Simulation summary

When niobyl arsenate (P4/nmm) (fixed NbPO5 cell) is calculated with GGA-PBEsol (remark: doubtful), the electron band mass is 0.97 mₑ.
We ran mBJ on Zn5Se4Te (I-4m2) and found that its electron band mass is 0.19 mₑ.
When ScAl3O6 (R3) is calculated with vdW-DF, the electron band mass is 2.84 mₑ.
When Cu2ClBr (P3m1) (-0.8% biaxial strain in the (0001) plane) is calculated with GFN1-xTB (tight binding), the electron band mass is 0.37 mₑ.
We ran LAK on ordered Ba0.5Ca0.5TiO3 (Cmcm) (remark: doubtful) and found that its electron band mass is 0.71 mₑ.
When CaPbZr2O6 (Amm2) (pressure: 4 GPa) is calculated with RPBE (remark: doubtful), the electron band mass is 0.75 mₑ.
We ran GGA-PBE on ordered Sc0.5In0.5N (Cmmm) (remark: doubtful) and found that its electron band mass is 0.54 mₑ.
When Pb6S5Se (C2/m) ((100) in-plane biaxial strain of +3%, no out-of-plane cell relaxation) is calculated with GGA-PBEsol (remark: doubtful: the gap is so narrow that the bands may be inverted), the electron band mass is 0.14 mₑ.
When Sc4AlGaN6 (C2) (fixed Sc4AlInN6 cell) is calculated with DFT-LDA (remark: doubtful), the electron band mass is 0.37 mₑ.
When Cd3SeTe2 (Imm2) ((001) in-plane biaxial strain of +2.25%, no out-of-plane cell relaxation) is calculated with GGA-PBE, the electron band mass is 0.04 mₑ.
We ran r²SCAN on La2ScTaO7 (Cmmm) (fixed La2LuTaO7 cell) and found that its electron band mass is 1.87 mₑ.
When AsNbO4 (Cmmm) (fixed SbNbO4 cell) is calculated with DFT-LDA, the electron band mass is 0.42 mₑ.
When InAl2N3 (Cmc2_1) (biaxially strained by -2% in the (001) plane) is calculated with r²SCAN, the electron band mass is 0.28 mₑ.
When cubic barium titanium oxide (uniaxially strained by -2% along [001]) is calculated with PBEsol+U, the electron band mass is 0.62 mₑ. When BaTiO3 (P4mm) is measured, the electron mass is 6.5 m_e (n-type).
When GeSc2Se2Te2 (I-4m2) is calculated with SCAN, the electron band mass is 0.38 mₑ.
When a freestanding sheet of lead monoselenide (in-plane uniaxial ε = -1%, ⊥ shortest lattice translation) is calculated with revPBE, the electron band mass is 0.12 mₑ.
We ran GGA-PBE on Sc3YB2N6 (Cm) and found that its electron band mass is 1.28 mₑ.
When CdZn5S6 (P3m1) is calculated with PBE+D3(BJ), the electron band mass is 0.18 mₑ.
We ran DFT-LDA on ordered Sc0.8In0.2N (C2/m) and found that its electron band mass is 0.41 mₑ.
We ran GGA-PBEsol on BaPbZr2O6 (Pmm2) (+1.6% axial strain along [001] at fixed cross-section) and found that its electron band mass is 0.68 mₑ.
We ran AM05 on ordered GeHf0.5Zr0.5O3 (R3m) (remark: doubtful) and found that its electron band mass is 0.79 mₑ.
We ran PBEsol+U on SnSiO4 (F-43m) (on the lattice of GeSiO4) and found that its electron band mass is 0.59 mₑ.
When Y2ZnP2Br2 (R3m) (fixed Y2CdP2Br2 cell) is calculated with TPSS, the electron band mass is 0.23 mₑ.
When CsHSO4 (P21/c) is calculated with PBE+D3(BJ), the electron band mass is 0.48 mₑ.